DFT results

* AuInCr₄S₈ [F4̄3m, #216], neutral In_Cr center, supercell of 28 atoms: PBEsol+DMFT largest persistent d-electron local moment in the paramagnet 3.114 Bohr magnetons, maximum instantaneous local moment of a d shell 3.319 Bohr magnetons
* HfMnIr₂ [Pmmm, #47], neutral V_Hf center, supercell of 32 atoms: PBEsol+DMFT largest persistent d-electron local moment in the paramagnet 3.743 Bohr magnetons, maximum instantaneous local moment of a d shell 3.879 Bohr magnetons
* MnCoZn₂ [Pmmm, #47]: PBEsol+DMFT largest persistent d-electron local moment in the paramagnet 3.097 Bohr magnetons, maximum instantaneous local moment of a d shell 3.314 Bohr magnetons
* FeCoPt₂ [Cm, #8]: PBEsol+DMFT largest persistent d-electron local moment in the paramagnet 2.539 Bohr magnetons, maximum instantaneous local moment of a d shell 2.792 Bohr magnetons
* HfNb₃Rh₁₂ [Im3̄m, #229]: PBEsol+DMFT largest persistent d-electron local moment in the paramagnet 0.047 Bohr magnetons, maximum instantaneous local moment of a d shell 1.706 Bohr magnetons, quasi-particle mass in units of the bare band mass 1.139
* CsCl-type PdIn, Ti_In center, 25% Ti-doped: PBEsol+DMFT largest persistent d-electron local moment in the paramagnet 0.973 Bohr magnetons, maximum instantaneous local moment of a d shell 1.769 Bohr magnetons
* strontium nickelate (SrNiO₃) [Pm3̄m, #221], neutral V_Sr center, supercell of 40 atoms: PBEsol+DMFT largest persistent d-electron local moment in the paramagnet 0.109 Bohr magnetons, maximum instantaneous local moment of a d shell 1.263 Bohr magnetons
* Hf₄FeZn₃ [P4/mmm, #123], neutral Fe_Hf center (8-fold site), supercell of 32 atoms: PBEsol+DMFT largest persistent d-electron local moment in the paramagnet 2.176 Bohr magnetons, maximum instantaneous local moment of a d shell 2.473 Bohr magnetons
* NiIn₆ [P4/mmm, #123], Al_In center (site 3 of 3), 1 out of 24: PBEsol+DMFT largest persistent d-electron local moment in the paramagnet 0.055 Bohr magnetons, maximum instantaneous local moment of a d shell 0.952 Bohr magnetons
* Rb2MnHgCl6 [Fm-3m]: PBEsol+DMFT (remark: not the ground state) largest persistent d-electron local moment in the paramagnet 4.818 Bohr magnetons, maximum instantaneous local moment of a d shell 4.837 Bohr magnetons
* BaNb4O6 [P4/mmm]: PBEsol+DMFT largest persistent d-electron local moment in the paramagnet 0.144 Bohr magnetons, maximum instantaneous local moment of a d shell 1.545 Bohr magnetons
* ordered Ni₇Ga₀.₅Al₀.₅ [P4/mmm, #123]: PBEsol+DMFT largest persistent d-electron local moment in the paramagnet 0.264 Bohr magnetons, maximum instantaneous local moment of a d shell 1.033 Bohr magnetons
* NbRu2Al [Fm-3m], Bi substituting for Nb, 12.5% Bi: PBEsol+DMFT largest persistent d-electron local moment in the paramagnet 0.000 Bohr magnetons, maximum instantaneous local moment of a d shell 1.649 Bohr magnetons
* CaCo₂Si₂, slab model of the (100) surface, ~10 Å thick, outermost Co replaced by Pd: PBEsol+DMFT largest persistent d-electron local moment in the paramagnet 0.169 Bohr magnetons, maximum instantaneous local moment of a d shell 1.369 Bohr magnetons, quasi-particle mass in units of the bare band mass 1.196
* Nb₂FeB₂ [P4/mbm, #127], Pt_Fe center, 1 out of 6: PBEsol+DMFT largest persistent d-electron local moment in the paramagnet 1.537 Bohr magnetons, maximum instantaneous local moment of a d shell 2.155 Bohr magnetons
* Mn₃Ga₄ (0001) surface [R3̄m, #166], d_slab = 6.5 Å: PBEsol+DMFT largest persistent d-electron local moment in the paramagnet 2.899 Bohr magnetons, maximum instantaneous local moment of a d shell 3.202 Bohr magnetons
* LaPd₂O₄ [I4₁/a, #88]: PBEsol+DMFT largest persistent d-electron local moment in the paramagnet 0.091 Bohr magnetons, maximum instantaneous local moment of a d shell 1.043 Bohr magnetons
* FeGa [R-3m]: PBEsol+DMFT largest persistent d-electron local moment in the paramagnet 1.640 Bohr magnetons, maximum instantaneous local moment of a d shell 2.243 Bohr magnetons
* NiTe₂V₂O₁₀ [P1̄, #2], neutral v_O center (next to 1 Te and 2 V), supercell of 30 atoms: PBEsol+DMFT largest persistent d-electron local moment in the paramagnet 1.797 Bohr magnetons, maximum instantaneous local moment of a d shell 1.862 Bohr magnetons
* CaVO2 [C2/m]: PBEsol+DMFT largest persistent d-electron local moment in the paramagnet 2.882 Bohr magnetons, maximum instantaneous local moment of a d shell 2.971 Bohr magnetons
* TiNi₄Cu [F4̄3m, #216]: PBEsol+DMFT largest persistent d-electron local moment in the paramagnet 0.094 Bohr magnetons, maximum instantaneous local moment of a d shell 1.627 Bohr magnetons
* Hf₃Pd₂In₃ (101̄0) surface [P6̄2m, #189], d_slab = 6.4 Å: PBEsol+DMFT largest persistent d-electron local moment in the paramagnet 0.010 Bohr magnetons, maximum instantaneous local moment of a d shell 0.815 Bohr magnetons, quasi-particle mass in units of the bare band mass 1.004
* CrMnAs [P4/nmm], V substituting for Mn, 1 in 8: PBEsol+DMFT largest persistent d-electron local moment in the paramagnet 2.460 Bohr magnetons, maximum instantaneous local moment of a d shell 2.954 Bohr magnetons
* Mo₆CoAg [Pm3̄, #200]: PBEsol+DMFT largest persistent d-electron local moment in the paramagnet 0.510 Bohr magnetons, maximum instantaneous local moment of a d shell 1.770 Bohr magnetons